Computed values

HSE06 gives MnFe2CoNi2 in P4mm, tetragonal a net magnetic moment μ of 2.12 μB per atom. r2SCAN predicts that the neutral point defect Va(Ir) in Ba3Ir4In4 in I-42m, tetragonal (33-atom cell) has a DOS within ~0.4 eV of EF of 0.626 states/eV per atom. PBEsol gives BaCaMg2Bi4 in Imma, orthorhombic a volume per atom of 31.3 Å³/atom. r2SCAN+SOC gives LaCuIrGe2 (100) in I-4m2, tetragonal (4.2 Å film) an electron work function of 3.82 eV. HSE06 gives TlZnCl3 (001) in C2/m, monoclinic (14.6 Å film) (remark: doubtful: the cell may not be fully relaxed) a calculated minimum direct energy gap of 5.271 eV. PBEsol gives Mg2Cd3Se2Te3 in Imm2 a direction-averaged hole mass mh (harmonic mean) of 0.272 m_e, a polycrystalline shear modulus in the Voigt-Reuss-Hill approximation of 13.52 GPa, a Hill Young's modulus EH of 36.70 GPa, a Poisson's ratio (Voigt–Reuss–Hill average) of 0.357 and a vL (polycrystal) of 3.511 km/s. PET-OMat-S (machine-learned potential) predicts that Pd substituting for Cd in zinc-blende CdTe in F-43m (1 in 16) has a substitution energy E_sub of 1.38 eV. r2SCAN gives the point defect F(Cl) (2-fold site) in RbCl3 in R-3m, rhombohedral (4.17% F) (remark: doubtful: the cells may differ in a second way, such as a distortion that only some of them made, so their differences needn't come from the stated change) a lattice parameter along the a axis of 5.325 Å, a unit-cell edge length c of 20.58 Å and a relative change in volume per atom of -4.231 %. LDA gives TaVRuAl in F-43m a net magnetic moment μ of 0.63 μB per atom. LDA predicts that TaMnRuGa (110) in F-43m, cubic (6.4 Å film) has a calculated E_gap of 0.00 eV. HSE06 gives Co6GaAl5 in Cmmm, orthorhombic (remark: doubtful: it includes the strain energy of another functional's geometry) a heat of formation of -0.40 eV per atom. HSE06 gives AuCu5 (100) in Cmmm, orthorhombic (11.0 Å film) a calculated E_gap of 0.00 eV. HSE06 gives Sc3Ga (111) in Pm-3m, cubic (10.0 Å film) a calculated E_gap of 0.00 eV. r2SCAN predicts that a neutral P vacancy in Mo2AsP in P-6m2 (36-atom cell, from the pure elements) has a ΔEf of 3.76 eV. PBEsol predicts that ZrTiAs2Te2 (100) in Imm2, orthorhombic (3.6 Å film) has a VBM depth below vacuum of 4.54 eV. r2SCAN gives silver tetrabromomercurate (101) in I-42m, tetragonal (5.4 Å film) a calculated minimum direct energy gap of 2.487 eV.